{"compound": "TlHCO2", "space_group": "Pnna", "method": "r²SCAN", "electron density of states mass [m_e]": 0.67, "effective density of conduction states at 300 K [per cm³]": 1.4e+19, "distance to the next conduction band [eV]": 0.17, "hole mass [m_e]": 1.2, "hole density of states mass [m_e]": 2.5, "effective density of valence states at 300 K [per cm³]": 1e+20}
{"compound": "Al2GaTi2", "space_group": "P4/m", "method": "r²SCAN", "quadrupole coupling size (Al) [MHz]": 7.88, "highest NQR line (Al) [MHz]": 2.21}
{"compound": "PuBaTlCl6", "space_group": "Cc", "method": "r2SCAN+U", "net moment [μB/atom]": 0.56}
{"compound": "Zr2V4Ge3C3", "space_group": "C2/c", "method": "r²SCAN", "electrons per atom (filled shells, Zr 4d)": 3.0, "electrons per atom (filled shells, V 3d)": 3.9, "band centre from the Fermi level (filled shells, V 3d) [eV]": -2.58, "electrons per atom (filled shells, Ge 4s)": 1.4, "band centre from the Fermi level (filled shells, Ge 4s) [eV]": -9.10, "electrons per atom (filled shells, Ge 4p)": 2.9}
{"compound": "Au10BaSb", "space_group": "Pmmm", "method": "r²SCAN", "states at the Fermi level per eV per atom of its element (Ba 5d)": 0.33, "states at the Fermi level per eV per atom of its element (Au 5d)": 0.084, "states at the Fermi level per eV per atom of its element (Sb 5s)": 0.020, "states at the Fermi level per eV per atom of its element (Sb 5p)": 1.38}
{"compound": "C24H16Cu4N30", "space_group": "P-1", "method": "r2SCAN+rVV10", "mean electron mass [m_e]": 33.00}
{"compound": "PdTe", "space_group": "Imm2", "method": "r²SCAN", "absorption of a small sphere in water (400 to 700 nm) [μm²/μm³]": 31, "absorption of a small sphere in water (700 to 1350 nm) [μm²/μm³]": 3.8}
{"compound": "SnSc3Se2", "space_group": "Immm", "method": "r²SCAN", "mean Bader charge (Sc) [e]": 1.58, "mean Bader charge (Sn) [e]": -1.75, "mean Bader charge (Se) [e]": -1.50}
{"compound": "ZnNi2Y6", "space_group": "Immm", "method": "r²SCAN", "shear modulus [GPa]": 24.5, "Young's modulus [GPa]": 64.5, "Poisson ratio": 0.32, "density [g/cm³]": 5.34, "hydrostatic bulk modulus [GPa]": 58.7, "universal anisotropy index": 0.26}
{"compound": "ZnNi3La2Si4", "space_group": "P-4m2", "method": "r²SCAN", "quadrupole coupling size (Zn) [MHz]": 7.19, "highest NQR line (Zn) [MHz]": 2.16}
{"compound": "1H-AlCaSi", "method": "r²SCAN", "states at the Fermi level [per eV per atom]": 0.32}
{"compound": "Re2MgBa4O12", "space_group": "R3m", "method": "r²SCAN", "nearest neighbours (Re–O) [Å]": 1.81, "nearest neighbours (Mg–O) [Å]": 2.03, "nearest neighbours (Ba–O) [Å]": 2.80}
{"compound": "ordered K0.5Na0.5BiCl4", "space_group": "P2/m", "method": "r2SCAN shifted to the HSE06 gap+SOC", "onset of direct absorption at 1 per μm [eV]": 3.09, "theoretical onset above band gap [eV]": 0.29, "onset of direct absorption at 10 per μm [eV]": 3.44, "direct absorption at 589 nm [per μm]": 0.00, "efficiency of an ideal solar cell 0.5 μm thick by direct absorption [%]": 3.4}
{"compound": "InAu3Sb2", "space_group": "I4/mmm", "system": "Mössbauer signal from 121Sb nuclei", "method": "r²SCAN", "isomer shift against InSb (Sb) [mm/s]": -1.44, "quadrupole coupling (Sb) [mm/s]": 4.28, "field gradient Vzz (Sb) [×10²¹ V/m²]": -9.77, "field gradient's asymmetry (Sb)": 0.00}
{"compound": "Rb3AsCl7", "space_group": "P4/mbm", "method": "r2SCAN+rVV10", "net moment [μB/atom]": 0.00}
{"compound": "C10H7BF2N2O2", "space_group": "P-1", "method": "r2SCAN+rVV10", "elastic constant (C24) [GPa]": -2.3, "elastic constant (C25) [GPa]": 1.1, "elastic constant (C26) [GPa]": 2.7, "elastic constant (C34) [GPa]": -4.9, "elastic constant (C35) [GPa]": 6.1, "elastic constant (C36) [GPa]": -0.1}